Calculations on WSe₂ (2H polytype, P63/mmc) containing 6.7×10²⁰ Ru atoms per cm³ on 4.17% of its W lattice sites (bulk layered crystal, periodic array of neutral dopants, at the undoped r2SCAN+rVV10 lattice, site symmetry mm2, no spin-orbit coupling) with TASK on r2SCAN+rVV10 geometries (remark: not checked against measurements; another form is close in energy, and other methods may prefer it) yield a computed mean position of the lowest impurity band within the gap above E_VBM of 0.56 eV, a computed minimum energy of the lowest impurity band in the band gap, measured from the valence band maximum of 0.47 eV, a computed top of the lowest impurity band in the band gap, measured from the valence band maximum of 0.61 eV, an occupancy of the lowest in-gap impurity band of 100 %, a Ru weight of the lowest impurity band in the band gap of 21 % and a projection onto Ru's neighbours of the lowest-lying in-gap impurity band of 12 %.
With TASK on r2SCAN+rVV10 geometries, we obtain for the 2H polytype of MoTe₂ (P63/mmc) with nitrogen replacing 6.25% of the tellurium (1.6×10²¹ dopant atoms per cm³) (bulk layered crystal, periodic array of neutral dopants, at the undoped r2SCAN+rVV10 lattice, no spin-orbit coupling) (remark: not checked against measurements) a computed mean position of the lowest impurity band within the gap above E_VBM of 0.64 eV, a computed minimum energy of the lowest impurity band in the band gap, measured from the valence band maximum of 0.31 eV, a computed top of the lowest impurity band in the band gap, measured from the valence band maximum of 1.26 eV, an occupancy of the lowest in-gap impurity band of 50 %, a N weight of the lowest impurity band in the band gap of 3 % and a projection onto N's neighbours of the lowest-lying in-gap impurity band of 67 %.